Computed values

## Ta2AuAl in P4mm, (110) surface, 4.0 Å film
MACE-MPA-0 (machine-learned potential) results
surface formation energy: 1.8 J m⁻²

## Fe3Al (100) surface in No. 139, film 10.0 angstroms in thickness
HISS results
remark: doubtful: it includes the strain energy of another functional's geometry
surface formation energy: 1.6 J m⁻²

## tetragonal V5Si3 (101) surface, film 4.2 angstroms in thickness
PBEsol results
surface formation energy: 2.6 J m⁻²

## KSnH (010) surface in No. 11, film 9.2 angstroms in thickness
sX-LDA results
remark: doubtful: it includes the strain energy of another functional's geometry
surface formation energy: 0.5 J m⁻²

## ZrCoSi (010) surface in No. 62, film 5.7 angstroms in thickness
SG4 results
remark: doubtful: it includes the strain energy of another functional's geometry
surface formation energy: 2.7 J m⁻²

## Mg5Sc3 (100) surface in No. 139, film 10.0 angstroms in thickness
PBEsol results
surface formation energy: 1.0 J m⁻²

## In3PAs2 (100) surface in No. 44, film 8.5 angstroms in thickness
r2SCAN results
surface formation energy: 0.6 J m⁻²

## Ti4Ta4W3 in C2/m, (110) surface, 13.4 Å film
PBEsol results
surface formation energy: 2.7 J m⁻²